{"formula": "Pt", "sg": "Fm3̄m", "case": "+1% biaxial strain in the (110) plane", "observed": "unstrained Pt (Fm-3m): plasma energy = 5.1 eV", "xc": "PBEsol", "density of electronic states g(E) within roughly 0.2 eV on either side of the Fermi level [states/eV per atom]": 1.779, "⟨vF⟩ [10⁵ m/s]": 4.325, "direction-averaged Drude plasma frequency [eV]": 8.790, "product of resistivity and electron mean free path, averaged over directions [10⁻¹⁶ Ω m²]": 3.486, "strain energy [meV atom⁻¹]": 3.249, "average in-plane stress (σxx + σyy)/2 (tensile > 0) [GPa]": 3.547}